DFT results

Zn3BeSe4 (space group I-42m) / r²SCAN / largest Pockels coefficient 1.95 pm/V / largest n3r 30.1 pm/V / largest n3r over the permittivity along the field 3.31 pm/V
AgInSnSe4 (space group I-4) / r2SCAN and r2SCAN+rVV10 / largest Pockels coefficient 7.46 pm/V / largest n3r 165 pm/V / largest n3r over the permittivity along the field 15.4 pm/V